First-principles data

gas-phase reaction Al(CH3)ClF → AlF + CH3Cl
functional: PBE0-D3(BJ)
remark: a bond opens before this saddle, over an unknown barrier
magnitude of the transition state's imaginary frequency: 757 cm-1
Al-Cl distance in the transition state (breaking bond): 2.299 Å
Al-C distance in the transition state (breaking bond): 2.731 Å
C-Cl distance in the transition state (forming bond): 2.268 Å

gaseous LiCl, name: lithium chloride
functional: ωB97M-V without VV10//ωB97X-D3(BJ)
dipole moment: 7.00 D